Σ27(552) grain boundary in Mo with its roomy atom taken out and S for its tight atom / PET-MAD (a learned potential) / segregation energy per defect: -1.59 eV / excess volume: 0.937 Å
a-SiO2 model B, Se migration path Si(4+)-O-Al (Si(4+) replaced by Al, across #2, Si-O-Si 117 deg) / PET-MAD (a learned potential) / energy change in the hop: -0.597 eV / migration barrier: 0.0542 eV
substitutional S on Si site 1 of plane 4, with 4 Si nearest neighbors, in wide sample 9 of an amorphous Ti0.50Si0.50 contact to Si / HSE06+SOC / segregation energy from the bulk: -0.46 eV / shift of the electron barrier: -0.557 eV
Ga-on-Ge substitutional defect with 5 Ti and 1 Ge neighbours in the amorphous Ti0.50(Si,Ge)0.50 overlayer on Si0.5Ge0.5 (contact sample 13, site 1) / r²SCAN (VASP, relaxed, k points: 4) / segregation energy from the bulk: -0.638 eV / shift of the electron barrier: -0.0267 eV / volume added by the dopant: -1.27 Å³
a-Ti0.33Si0.67/Si (contact sample 4, dopant: As_Si, plane 2, site 3, NN: 4 Si) / r²SCAN (VASP, relaxed) / segregation energy from the bulk: -0.543 eV / shift of the electron barrier: -0.523 eV / volume added by the dopant: 0.988 Å³
pathway for AlF insertion into the H3Si-SnH3 bond / OrbMol (a learned potential, on PBE0 structures) / insertion barrier: 110.87 kJ/mol / reaction energy: 7.86 kJ/mol / singlet-triplet gap of the attacker: 70.23 kJ/mol
oxygen adlayer on a Ru(0001) slab at +4% strain with the second metal layer replaced by Pd / HSE06 (our DFT code) / O adsorption energy at 1/4 ML: -4.06 eV / O adsorption energy from 1/4 to 1/2 ML: -3.16 eV / O adsorption energy from 1/2 to 1 ML: -2.46 eV / change in work function at 1/4 ML: 0.12 eV
Σ3(111) grain boundary in Cu with O at interstitial site 1 / r²SCAN (CP2K, on a learned potential's structure) / specific resistance: 0.7865 fΩ m²
a Σ19(116) grain boundary in Ir / PET-MAD (a learned potential) / boundary energy: 1.54 J/m² / excess volume: 0.264 Å
O* on the Pt monolayer of Pt/Ir/Pd(111) with +0.5% applied strain / the mean of r²SCAN and BEEF-vdW / O adsorption energy at 1/4 ML: -1.02 eV / O adsorption energy from 1/4 to 1/2 ML: -0.533 eV / O adsorption energy from 1/2 to 1 ML: 0.362 eV / upright O vibration at 1/4 ML: 443 cm⁻¹ / energy of swapping the top two layers under oxygen: -0.24 eV/atom
Σ11(113) grain boundary in rhodium with phosphorus replacing the host atom at the most spacious site / r²SCAN (VASP, on a learned potential's structure, coarse mesh) / segregation energy per defect: -0.882 eV / boundary energy: -0.687 J/m²
pathway for InCl insertion into the H3C-SiH3 bond / OrbMol (a learned potential, on PBE0 structures) / insertion barrier: 253.64 kJ/mol / reaction energy: 55.22 kJ/mol / singlet-triplet gap of the attacker: 149.00 kJ/mol
(10-14) GB in Ru with interstitial C at site 3 and S substituting for Ru at the compressed site / PET-MAD (a learned potential) / segregation energy per defect: -1.23 eV / boundary energy: 0.124 J/m² / excess volume: 0.694 Å
oxygen adsorbed on Zr(0001) strained by +2% / the mean of r²SCAN and BEEF-vdW / O adsorption energy at 1/4 ML: -6.12 eV / O adsorption energy from 1/4 to 1/2 ML: -5.93 eV / O adsorption energy from 1/2 to 1 ML: -5.30 eV / upright O vibration at 1/4 ML: 413 cm⁻¹ / energy of swapping the top two layers under oxygen: 0.00 eV/atom
O diffusion along the Si³⁺-Si³⁺-O path at the Si(001)/SiO2 interface (model B, entry 68, Si-Si distance 2.26 Å, Si-O-Si angle 167°) / PET-MAD (a learned potential) / energy change in the hop: 5.36 eV / migration barrier: 5.70 eV
nickel (111) surface with adsorbed O atoms / the mean of r²SCAN and BEEF-vdW / O adsorption energy at 1/4 ML: -2.38 eV / O adsorption energy from 1/4 to 1/2 ML: -1.38 eV / O adsorption energy from 1/2 to 1 ML: 0.184 eV / change in work function at 1/4 ML: 0.91 eV / upright O vibration at 1/4 ML: 510 cm⁻¹ / energy of swapping the top two layers under oxygen: 0.00 eV/atom
a-Ti0.50Si0.50/Si (contact sample 11, dopant: Sb_Si, plane 4, site 1, NN: 4 Si) / HSE06+SOC / segregation energy from the bulk: 0.0617 eV / shift of the electron barrier: -0.509 eV
a (10-14) grain boundary in Ru with S for its roomy atom and S for its tight atom / PET-MAD (a learned potential) / segregation energy per defect: -1.15 eV / boundary energy: 0.214 J/m² / excess volume: 1.12 Å
S hopping along Sn(for Si¹⁺)-Se(for O)-Ge(for Si⁴⁺) at a Si(111)/SiO2 interface, model C (across 20: Si-O-Si 135°) / r²SCAN (VASP, relaxed, test path: True) / energy change in the hop: 0.0627 eV / migration barrier: 0.984 eV
O/Ru(0001) after exposure to 3 L of O2 at 350 K / kinetic Monte Carlo on r²SCAN (VASP) / oxygen coverage: 0.087 ML
a Σ3(111) grain boundary in Ir with H in hole 1 and C for its tight atom / PET-MAD (a learned potential) / segregation energy per defect: -0.533 eV / boundary energy: -2.60 J/m² / excess volume: 1.39 Å
(10-11) grain boundary in Ru with O at interstitial sites 1 and 2 / LDA (CP2K, on a learned potential's structure) / specific resistance: 1.501 fΩ m²
O→Si⁴⁺→O jump of Pt around site 47 in a-SiO2 model F (Si-O-Si bond angles of 126° and 128°) / PET-MAD (a learned potential) / formation energy relative to the atom in crystalline Si: 5.98 eV / energy change in the hop: -2.66 eV
a-Ti0.50Si0.50/Si (contact sample 17, dopant: P_Si, plane 5, site 1, NN: 4 Si) / a tunnelling model on r²SCAN (VASP, relaxed, k points: 6) / log10 of the contact resistivity in Ω cm²: -9.53
H hopping along Si⁰-Ge(for Si²⁺)-CH2(for O) at a Si(110)/SiO2 interface, model H (entry 20: Si-Si 2.40 Å, Si-O-Si 129°) at +5.5% strain / PET-MAD (a learned potential) / energy change in the hop: 0.310 eV / migration barrier: 1.62 eV
As_Si defect coordinated to 1 Ge and 3 Si at site 1 in plane 5 of Si0.5Ge0.5/a-Ti0.50(Si,Ge)0.50 junction sample 4 / a tunnelling model on r²SCAN (VASP, relaxed) / log10 of the contact resistivity in Ω cm²: -9.49
Σ13(510) copper grain boundary with sulfur substituted at the compressed site and a vacancy at the spacious site / PET-MAD (a learned potential, grain ang: 18, relaxed ang: 13) / segregation energy per defect: -0.359 eV / excess volume: 1.04 Å
oxygen on Rh(111) at +1% strain / PET-MAD (a learned potential) / O adsorption energy at 1/4 ML: -3.02 eV / O adsorption energy from 1/4 to 1/2 ML: -2.48 eV / O adsorption energy from 1/2 to 1 ML: -1.46 eV / upright O vibration at 1/4 ML: 504 cm⁻¹
B jump along Si(0)–Ge–O with Ge in place of Si(III) at the SiO2/Si(110) interface (model A, entry 1, d(Si–Si) = 2.33 Å, θ(Si–O–Si) = 125°) / PET-MAD (a learned potential) / energy change in the hop: -1.52 eV / migration barrier: 1.37 eV
B hopping along O-Si⁴⁺-O at a thick rough Si(001)/SiO2 interface, model C (around 24: Si-O-Si 136° and 125°) with charge +1 / HSE06 (VASP, on relaxed structures) / energy change in the hop: -0.240 eV / migration barrier: 2.35 eV
P in a void of the film (site 3, with 5 Pt and 3 Si as neighbours) at a contact of amorphous Pt0.50Si0.50 on Si, sample 3 / HSE06+SOC (remark: the film changed) / segregation energy from the bulk: -0.229 eV / shift of the electron barrier: -0.175 eV
B hopping along Si¹⁺-Si¹⁺-CH2(for O) at a Si(110)/SiO2 interface, model A (entry 30: Si-Si 2.36 Å, Si-O-Si 143°) at -1.2% strain / PET-MAD (a learned potential) / energy change in the hop: 0.362 eV / migration barrier: 0.551 eV